We ran r2SCAN meta-GGA on a Zn atom (bonded to 4 O; 3.86 Å from the defect) at an O vacancy holding one H (charge -1; as H on metal; the missing O was bonded to 2 Ga and 1 Zn; nearest metals Zn at 1.8 Å, Ga at 1.9 Å, Ga at 2.1 Å, Zn at 2.7 Å and Ga at 3.4 Å) in amorphous Ga-Zn oxide (Ga:Zn = 1:2) (remark: not checked against measurements; a learned potential made the glass; metals trap two of the electrons, and in HSE06 such forms are almost never as stable as charge +1; without the cell's charged background, about 0.2 eV higher per unit of positive charge; with the core hole its sign may differ) and found that its initial-state Zn 1s binding-energy shift (relative to its element's mean in the defect-free film) is 0.04 eV and its initial-state Zn 1s binding-energy shift (relative to the same atom without the defect) is 0.01 eV. We ran r2SCAN meta-GGA on a Zn atom (with a share of the trapped electrons; neighbours O at 1.95, 1.98 and 2.02 Å; nearest metal In at 2.63 Å; 2.2 Å from the defect) at an O vacancy holding one H (charge -1; as H on metal; the missing O was bonded to 1 In, 1 Ga and 1 Zn; nearest metals Ga at 1.7 Å, In at 2.0 Å, Zn at 2.2 Å, Ga at 3.2 Å and Ga at 3.7 Å) in a-InGaZnO (In:Ga:Zn = 1:4:1) (remark: not checked against measurements; a learned potential made the glass; metals trap two of the electrons, and in HSE06 such forms are almost never as stable as charge +1; without the cell's charged background, about 0.2 eV higher per unit of positive charge; with the core hole its sign may differ) and found that its initial-state Zn 1s binding-energy shift (relative to its element's mean in the defect-free film) is 0.61 eV and its initial-state Zn 1s binding-energy shift (relative to the same atom without the defect) is 0.72 eV. We ran r2SCAN meta-GGA on a Zn atom (bonded to 4 O; 3.05 Å from the defect) at an O vacancy holding one H (charge -1; as H on metal; the missing O was bonded to 1 In, 1 Ga and 1 Zn; nearest metals Zn at 1.5 Å, Ga at 1.8 Å, In at 2.0 Å, Ga at 2.7 Å and Zn at 3.5 Å) in a-InGaZnO (In:Ga:Zn = 2:1:1) (remark: not checked against measurements; a learned potential made the glass; the structure isn't a minimum in HSE06; it may ionize in a larger cell; metals trap two of the electrons, and in HSE06 such forms are almost never as stable as charge +1; without the cell's charged background, about 0.2 eV higher per unit of positive charge; with the core hole its sign may differ) and found that its initial-state Zn 1s binding-energy shift (relative to its element's mean in the defect-free film) is 0.04 eV and its initial-state Zn 1s binding-energy shift (relative to the same atom without the defect) is -0.03 eV. When a Zn atom (bonded to 4 O; to 5 O without the defect; 2.53 Å from the defect) at an O vacancy (charge 0; the missing O was bonded to 2 In and 2 Zn; nearest metals In at 1.5 Å, In at 2.0 Å, Zn at 2.5 Å, Zn at 2.9 Å and Zn at 3.0 Å) in a-InZnO (In:Zn = 1:3) is calculated with r2SCAN meta-GGA (remark: not checked against measurements; a learned potential made the glass; includes a lasting rearrangement of the glass; with the core hole its sign may differ), the initial-state Zn 1s binding-energy shift (relative to its element's mean in the defect-free film) is 0.33 eV and the initial-state Zn 1s binding-energy shift (relative to the same atom without the defect) is 0.34 eV. We ran r2SCAN meta-GGA on a Zn atom (with a share of the trapped electrons; neighbours O at 1.92, 2.01 and 2.16 Å; nearest metal Zn at 2.43 Å; 1.52 Å from the defect) at an O vacancy (charge 0; the missing O was bonded to 1 Ga and 3 Zn; nearest metals Zn at 1.5 Å, Ga at 2.2 Å, Zn at 2.4 Å, Zn at 2.6 Å and Ga at 3.1 Å) in a-InGaZnO (In:Ga:Zn = 1:3:6) (remark: not checked against measurements; a learned potential made the glass; it may ionize in a larger cell; with the core hole its sign may differ) and found that its initial-state Zn 1s binding-energy shift (relative to its element's mean in the defect-free film) is 0.68 eV and its initial-state Zn 1s binding-energy shift (relative to the same atom without the defect) is 0.64 eV. When a Zn atom (neighbours O at 1.77 and 1.80 Å; nearest metal Zn at 2.86 Å; 2.45 Å from the defect) at an O vacancy (charge +2; the missing O was bonded to 1 Ga and 2 Zn; nearest metals Ga at 1.8 Å, Zn at 2.1 Å, Zn at 2.5 Å, Zn at 3.2 Å and Zn at 3.6 Å) in a-GaZnO (Ga:Zn = 1:5) is calculated with r2SCAN meta-GGA (remark: not checked against measurements; a learned potential made the glass; without the cell's charged background, about 0.2 eV higher per unit of positive charge; with the core hole its sign may differ), the initial-state Zn 1s binding-energy shift (relative to its element's mean in the defect-free film) is 1.58 eV and the initial-state Zn 1s binding-energy shift (relative to the same atom without the defect) is 1.73 eV. When a Zn atom (bonded to 4 O; 3.96 Å from the defect) at an O vacancy (charge +2; the missing O was bonded to 1 In and 2 Zn; nearest metals In at 2.1 Å, Zn at 2.3 Å, Zn at 2.4 Å, Zn at 3.1 Å and Zn at 3.1 Å) in amorphous In-Zn oxide (In:Zn = 1:5) is calculated with r2SCAN meta-GGA (remark: not checked against measurements; a learned potential made the glass; without the cell's charged background, about 0.2 eV higher per unit of positive charge; with the core hole its sign may differ), the initial-state Zn 1s binding-energy shift (relative to its element's mean in the defect-free film) is -0.04 eV and the initial-state Zn 1s binding-energy shift (relative to the same atom without the defect) is 0.08 eV. When a Zn atom (neighbours O at 1.91, 1.96, 2.04 and 2.05 Å; nearest metal Ga at 2.98 Å; 2.41 Å from the defect) at interstitial H (charge +1; as a hydroxyl; nearest metals Zn at 2.4 Å, Ga at 2.5 Å, In at 2.7 Å, Zn at 2.8 Å and Zn at 2.9 Å) in a-InGaZnO (In:Ga:Zn = 1:2:1) is calculated with r2SCAN meta-GGA (remark: not checked against measurements; a learned potential made the glass; without the cell's charged background, about 0.2 eV higher per unit of positive charge; with the core hole its sign may differ), the initial-state Zn 1s binding-energy shift (relative to its element's mean in the defect-free film) is 0.83 eV and the initial-state Zn 1s binding-energy shift (relative to the same atom without the defect) is 0.43 eV. We ran r2SCAN meta-GGA on a Zn atom (bonded to 4 O; to 5 O without the defect; 3.33 Å from the defect) at interstitial H (charge -1; as H on metal; nearest metals In at 1.8 Å, In at 2.0 Å, Ga at 3.2 Å, Zn at 3.3 Å and Ga at 3.5 Å) in amorphous In-Ga-Zn oxide (In:Ga:Zn = 3:1:1) (remark: not checked against measurements; a learned potential made the glass; usually not the lowest form at this charge; without the cell's charged background, about 0.2 eV higher per unit of positive charge; with the core hole its sign may differ) and found that its initial-state Zn 1s binding-energy shift (relative to its element's mean in the defect-free film) is -0.22 eV and its initial-state Zn 1s binding-energy shift (relative to the same atom without the defect) is 0.04 eV. When a Zn atom (bonded to 4 O; 3.49 Å from the defect) at an O vacancy holding one H (charge +1; as H on metal; the missing O was bonded to 2 Ga and 2 Zn; nearest metals Ga at 1.8 Å, Ga at 1.9 Å, Zn at 2.5 Å, Zn at 2.7 Å and Zn at 3.3 Å) in a-InGaZnO (In:Ga:Zn = 1:1:4) is calculated with r2SCAN meta-GGA (remark: not checked against measurements; a learned potential made the glass; includes a lasting rearrangement of the glass; without the cell's charged background, about 0.2 eV higher per unit of positive charge; with the core hole its sign may differ), the initial-state Zn 1s binding-energy shift (relative to its element's mean in the defect-free film) is 0.17 eV and the initial-state Zn 1s binding-energy shift (relative to the same atom without the defect) is -0.01 eV. We ran r2SCAN meta-GGA on a Zn atom (bonded to 4 O; 2.62 Å from the defect) at interstitial H (charge -1; as a hydroxyl; nearest metals Ga at 2.4 Å, In at 2.5 Å, Ga at 2.5 Å, Zn at 2.6 Å and Zn at 2.6 Å) in amorphous In-Ga-Zn oxide (In:Ga:Zn = 5:1:6) (remark: not checked against measurements; a learned potential made the glass; it may ionize in a larger cell; metals trap two of the electrons, and in HSE06 such forms are almost never as stable as charge +1; includes a lasting rearrangement of the glass; without the cell's charged background, about 0.2 eV higher per unit of positive charge; with the core hole its sign may differ) and found that its initial-state Zn 1s binding-energy shift (relative to its element's mean in the defect-free film) is 0.04 eV and its initial-state Zn 1s binding-energy shift (relative to the same atom without the defect) is 0.10 eV. We ran r2SCAN meta-GGA on a Zn atom (bonded to 4 O; 3.74 Å from the defect) at interstitial H (charge -1; as H on metal; nearest metals Zn at 1.7 Å, Ga at 1.8 Å, In at 2.6 Å, Ga at 3.0 Å and Zn at 3.0 Å) in a-InGaZnO (In:Ga:Zn = 2:1:3) (remark: not checked against measurements; a learned potential made the glass; usually not the lowest form at this charge; without the cell's charged background, about 0.2 eV higher per unit of positive charge; with the core hole its sign may differ) and found that its initial-state Zn 1s binding-energy shift (relative to its element's mean in the defect-free film) is 0.28 eV and its initial-state Zn 1s binding-energy shift (relative to the same atom without the defect) is -0.16 eV. When a Zn atom (bonded to 4 O; 2.96 Å from the defect) at interstitial H (charge +1; as a hydroxyl; nearest metals Zn at 2.3 Å, Zn at 2.3 Å, Zn at 2.6 Å, Zn at 2.9 Å and In at 3.0 Å) in a-InZnO (In:Zn = 1:1) is calculated with r2SCAN meta-GGA (remark: not checked against measurements; a learned potential made the glass; without the cell's charged background, about 0.2 eV higher per unit of positive charge; with the core hole its sign may differ), the initial-state Zn 1s binding-energy shift (relative to its element's mean in the defect-free film) is -0.13 eV and the initial-state Zn 1s binding-energy shift (relative to the same atom without the defect) is 0.11 eV. When a Zn atom (bonded to 4 O; to 3 O without the defect; 3.83 Å from the defect) at interstitial H (charge +1; as a hydroxyl; nearest metals Ga at 2.3 Å, Ga at 2.4 Å, Ga at 2.6 Å, Zn at 2.6 Å and Zn at 3.0 Å) in a-GaZnO (Ga:Zn = 2:1) is calculated with r2SCAN meta-GGA (remark: not checked against measurements; a learned potential made the glass; without the cell's charged background, about 0.2 eV higher per unit of positive charge; with the core hole its sign may differ), the initial-state Zn 1s binding-energy shift (relative to its element's mean in the defect-free film) is 0.21 eV and the initial-state Zn 1s binding-energy shift (relative to the same atom without the defect) is -0.37 eV. We ran r2SCAN meta-GGA on a Zn atom (bonded to 4 O; 3.81 Å from the defect) at an O vacancy (charge +2; the missing O was bonded to 3 In and 1 Zn; nearest metals In at 2.0 Å, Zn at 2.4 Å, In at 2.5 Å, In at 2.6 Å and Zn at 3.2 Å) in a-InZnO (In:Zn = 2:1) (remark: not checked against measurements; a learned potential made the glass; without the cell's charged background, about 0.2 eV higher per unit of positive charge; with the core hole its sign may differ) and found that its initial-state Zn 1s binding-energy shift (relative to its element's mean in the defect-free film) is 0.13 eV and its initial-state Zn 1s binding-energy shift (relative to the same atom without the defect) is -0.13 eV. When a Zn atom (bonded to 3 O; to 4 O without the defect; 2.53 Å from the defect) at an O vacancy (charge 0; the missing O was bonded to 2 Ga and 1 Zn; nearest metals Ga at 1.5 Å, Ga at 1.7 Å, Zn at 2.5 Å, Ga at 3.5 Å and Ga at 3.8 Å) in amorphous Ga-Zn oxide (Ga:Zn = 1:1) is calculated with r2SCAN meta-GGA (remark: not checked against measurements; a learned potential made the glass; with the core hole its sign may differ), the initial-state Zn 1s binding-energy shift (relative to its element's mean in the defect-free film) is 0.97 eV and the initial-state Zn 1s binding-energy shift (relative to the same atom without the defect) is 1.02 eV.